First-principles data

Crystal, Space group, System, Method, Result
ZnMg₅Ca₈, "Cmmm, orthorhombic", -, DFT (r2SCAN), electronic density of states near the Fermi level (within about 0.4 eV) 0.733 states/eV per atom
ZrNi8, I4/mmm, no spin, DFT (r2SCAN), electronic density of states near the Fermi level (within about 0.4 eV) 1.490 states/eV per atom; ΔE relative to the ferromagnetic (FM) start 26.85 meV per Ni atom
AlIn₅N₄P₂, "P3m1, trigonal", -, hybrid DFT (HSE06), electronic density of states near the Fermi level (within about 0.4 eV) 0.058 states/eV per atom
Hf8Pd4As3P, Cm, -, r2SCAN+rVV10, electronic density of states near the Fermi level (within about 0.4 eV) 0.529 states/eV per atom
NiYS₃, "Pnma, orthorhombic", -2% biaxial strain in the (001) plane, SOGGA, electronic density of states near the Fermi level (within about 0.4 eV) 0.508 states/eV per atom
Nb₄TeS₇, "P3m1, trigonal", -, rev-vdW-DF2, electronic density of states near the Fermi level (within about 0.4 eV) 0.537 states/eV per atom
Bi2SbS4, Imma, -, MS-PBEl, electronic density of states near the Fermi level (within about 0.4 eV) 0.325 states/eV per atom
NbZrW2C4, P2/m, -, r2SCAN+rVV10+SOC, electronic density of states near the Fermi level (within about 0.4 eV) 0.338 states/eV per atom